According to RPBE//rev-vdW-DF2, Ti(N(CH3)2)2 adsorbed on Si-terminated C54-TiSi2(111) (remark: the same calculation in rev-vdW-DF2 missed its lab check) has a formation energy (against Ti(s), CH4(g), NH3(g) and H2(g)) of 3.23 eV.
According to HISS, a-In-Ga-Zn-O (In:Ga:Zn = 2:1:3) containing an F_i defect (site where it relaxes to a fluoride ion in the -1 charge state, d(F–Zn) = 2.08, 2.08, 2.37 Å, EF = EC, μ_F = ½E(F2)) (remark: a learned potential made the glass; not checked against measurements; one site in one model) has a formation energy (charge -1) of -3.35 eV.
At the r²SCAN+rVV10//rev-vdW-DF2 level, SiH2SiH2 surface species on a NiSi2(111) slab with silicon termination (remark: the same calculation in rev-vdW-DF2 missed its lab check) shows a formation energy (against SiH4(g) and H2(g)) of -1.16 eV.
According to optB88-vdW//rev-vdW-DF2, CH3CNCH2 adsorbed on Al/Ir-terminated IrAl(110) (remark: the same calculation in rev-vdW-DF2 missed its lab check) has a formation energy (against CH4(g), NH3(g) and H2(g)) of 3.08 eV.
According to RPBE//rev-vdW-DF2, SiH2 adsorbed on Co/Si-terminated CoSi2(110) (remark: the same calculation in rev-vdW-DF2 missed its lab check) has a formation energy (against SiH4(g) and H2(g)) of -0.38 eV.
At the HISS level, interstitial H near the interface of HfO2/SiO2 on Si(001) (1.0 Å into the Si from interface 1, the upper (001) face of Si against SiO2, bonded to 2 Si at charge +1, bonded to 1 Si at charge -1, Fermi level at the VBM of Si, against H2 molecules) (remark: one site in one model; probably a metastable form; not checked against measurements) shows a formation energy (charge 0) of 1.69 eV.
According to r²SCAN+rVV10//rev-vdW-DF2, CH3CH2CH2CH adsorbed on Si-terminated ZrSi2(021) (axes c < a < b) (remark: the same calculation in rev-vdW-DF2 missed its lab check) has a formation energy (against CH4(g) and H2(g)) of 2.57 eV.
According to r²SCAN+rVV10//rev-vdW-DF2, NH2NH adsorbed on Rh(111) precovered with 1.9 acac per nm² (1.57 nm² cell, acac: acetylacetonate) (remark: the same calculation in rev-vdW-DF2 missed its lab check on clean surfaces; the slab's lower magnetic state isn't used) has a formation energy (against NH3(g) and H2(g)) of 0.38 eV.
At the optB88-vdW//rev-vdW-DF2 level, SiOC(CH3)(CHC(CH3)(O)) adsorbed on the Cu(111) surface (remark: the same calculation in rev-vdW-DF2 missed its lab check; some starts fell apart, so it may be short-lived) shows a formation energy (against CH4(g), H2O(g), SiH4(g) and H2(g)) of 4.60 eV.
At the r²SCAN+rVV10//rev-vdW-DF2 level, Al(N(CH3)2)Cp adsorbed on Al/Co-terminated CoAl(110) (remark: the same calculation in rev-vdW-DF2 missed its lab check; the slab's lower magnetic state isn't used) shows a formation energy (against Al(s), CH4(g), NH3(g) and H2(g)) of 5.13 eV.
According to HSE06 hybrid DFT, a-In-Ga-Zn-O (In:Ga:Zn = 2:1:2) containing an Cl_i defect (at a site where it rests at charge -1 as a chloride ion, with Cl bonded to Zn at 2.62 Å, In at 2.62 Å, Zn at 2.83 Å, Zn at 2.83 Å, Fermi level at the conduction band minimum, against ½Cl2) (remark: a learned potential made the glass; not checked against measurements; one site in one model) has a formation energy (charge -1) of -0.06 eV.
At the HISS level, one F atom replacing one O atom in amorphous In-Ga-Zn oxide (In:Ga:Zn atomic ratio 1:1:4) (mean over sites, Fermi level at the conduction band minimum, against ½F2 and ½O2) (remark: a learned potential made the glass; not checked against measurements) shows a formation energy (charge +1) of -0.44 eV.
At the rev-vdW-DF2 level, Ti(C2H5)I3 surface species on an Al3Ti(110) slab with aluminum termination (remark: this method missed its lab check) shows a formation energy (against Ti(s), CH4(g), HI(g) and H2(g)) of -4.31 eV.
At the r2SCAN meta-GGA level, a substitutional fluorine impurity (F_O) in low-density (5.53 g cm⁻³) amorphous InGaZnO4 (in place of O that had bonds to Zn (1.82 Å), Ga (1.90 Å) and In (2.21 and 2.49 Å), n-type limit (EF at CBM), ½F2 and ½O2 reservoirs) (remark: a learned potential made the glass; not checked against measurements; one site in one model) shows a formation energy (charge +1) of -0.23 eV.
According to r²SCAN+rVV10//rev-vdW-DF2, acac adsorbed on Al/Rh-terminated RhAl(110) (acac: acetylacetonate) (remark: the same calculation in rev-vdW-DF2 missed its lab check) has a formation energy (against CH4(g), H2O(g) and H2(g)) of 4.53 eV.
According to HSE06 hybrid DFT, one F atom replacing one O atom in amorphous In-Ga-Zn oxide (In:Ga:Zn atomic ratio 2:1:1) (on O site, pre-defect bond distances to Ga/In/In = 1.87/2.10/2.25 Å, EC − EF = 0, w.r.t. ½F2 and ½O2) (remark: a learned potential made the glass; not checked against measurements; one site in one model) has a formation energy (charge +1) of -1.17 eV and a formation energy (charge -1) of 0.77 eV.
At the HSE06 hybrid DFT level, a-In-Ga-Zn-O (In:Ga:Zn = 3:1:1) containing an O_i defect (site forming a peroxide O–O dimer in charge state 0, first O bound to In (2.19, 2.25 Å), second to Zn (2.05 Å) and In (2.23 Å), Fermi energy at the conduction band edge, with respect to ½O2) (remark: a learned potential made the glass; not checked against measurements, and a related check on crystals missed; a single hole may be bound too weakly; one site in one model) shows a formation energy (charge -1) of 0.67 eV.
At the rev-vdW-DF2 level, the Mo2N(001) slab (β phase, Mo/N termination) with Mo(NH3)F3 adsorbed (remark: this method missed its lab check) shows a formation energy (against Mo(s), HF(g), NH3(g) and H2(g)) of -4.44 eV.
At the RPBE//rev-vdW-DF2 level, Co(CH2CCH2)(CO)2 on Co(0001) (remark: the same calculation in rev-vdW-DF2 missed its lab check; some starts fell apart, so it may be short-lived) shows a formation energy (against Co(s), CH4(g), H2O(g) and H2(g)) of 8.24 eV.
At the HSE06 (relaxed in HSE06) level, the N dopant at the O site of amorphous In-Zn-O with cation ratio In:Zn = 1:1 (n-type limit (EF at the CBM), ½N2 and ½O2 reservoirs, O site with pre-defect bonds to In of 2.10, 2.14, 2.17 and 2.18 Å) (remark: a learned potential made the glass; not checked against measurements, and a related check on crystals missed; one site in one model) shows a formation energy (charge +1) of 5.03 eV, a formation energy (charge 0) of 5.00 eV and a formation energy (charge -1) of 4.03 eV.
At the r²SCAN+rVV10//rev-vdW-DF2 level, CH2C(O)O on Mo(111) (remark: the same calculation in rev-vdW-DF2 missed its lab check) shows a formation energy (against CH4(g), H2O(g) and H2(g)) of 0.28 eV.
According to RPBE//rev-vdW-DF2, CH3CCHC(CH3)O surface species on a RuAl(100) slab with aluminum termination (remark: the same calculation in rev-vdW-DF2 missed its lab check) has a formation energy (against CH4(g), H2O(g) and H2(g)) of 5.44 eV.
According to rev-vdW-DF2, adsorbed N atom on Ti5Si3(0001) with mixed Si–Ti termination (remark: this method missed its lab check; the program warned about an electronic state) has a formation energy (against NH3(g) and H2(g)) of -1.93 eV.
At the r²SCAN+rVV10//rev-vdW-DF2 level, SiH3 surface species on a NbSi2(10-12) slab with silicon termination (remark: the same calculation in rev-vdW-DF2 missed its lab check) shows a formation energy (against SiH4(g) and H2(g)) of -0.98 eV.